| compound | symmetry | system | method | result |
|---|---|---|---|---|
| Lu2IrAgBi2 | R3m | - | rev-vdW-DF2 | DOS within ~0.4 eV of EF 0.159 states/eV per atom |
| RuB2 | Pmmn | (100) surface, 5.7 Å film | r²SCAN | surface energy σ 2.65 J m-2 |
| KNaNb2O6 | R3 | - | SevenNet-0+D3(BJ) (machine-learned potential) | volume per atom 14.1 A^3/atom |
| ordered SrSe0.25S0.75 | Pm-3m | - | r²SCAN+D3(BJ) | heat of formation -2.51 eV/atom |